DFT results

## NiAl (Pm-3m), C-C pair (C off-centre on a vacant Ni site), CsCl type structure, 108-site supercell, 3.62 Å apart, on lattice sites 4.96 Å apart, sharing 1 host neighbour, each C beside 1 Ni and 4 Al
r²SCAN results
relaxation volume difference ΔΩ<sub>rel</sub> (pair minus sum of isolated defects): 0.8 Å³
max. displacement of a matrix atom: 0.25 Å
QTAIM atomic charge q(C): -2.43 e
closest C-Ni contact: 1.93 Å
displacement of C from the ideal lattice site: 1.19 Å